{"compound": "w-AlN", "system": "hafnium–hydrogen defect pair (Hf_Al–Hᵢ), charge +1, spin 1/2, about Cs symmetry, nucleus: N with 4 Al at 1.89 to 1.90 Å, 2.29 Å from the atom with the most spin", "method": "r2SCAN on HSE06 geometries", "remark": "this charge is never the stable one; in a test radical the isotropic part was over 25% off the all-electron value", "¹⁴N isotropic hyperfine coupling constant [MHz]": 9.79, "¹⁴N dipolar HFCC A_dip (A∥ = A_iso + 2A_dip) [MHz]": 3.79}
{"compound": "wurtzite GaN", "space_group": "P6₃mc", "system": "tin–hydrogen defect pair (Sn_Ga–Hᵢ), charge +1, spin 1/2, about Cs symmetry, nucleus: N with 3 Ga at 1.95 to 1.96 Å and 1 Sn at 2.07 Å, 2.07 Å from the atom with the most spin, mean of 2 alike", "method": "HSE06", "remark": "this charge is never the stable one", "¹⁴N isotropic hyperfine coupling constant [MHz]": 27.5, "¹⁴N dipolar HFCC A_dip (A∥ = A_iso + 2A_dip) [MHz]": 5.08, "C_Q(¹⁴N) [MHz]": 0.63, "EFG asymmetry (V_xx − V_yy)/V_zz": 0.18, "Voronoi atomic spin population ρ [electrons]": 0.099, "PAW-sphere s spin population of the atom [electrons]": 0.010}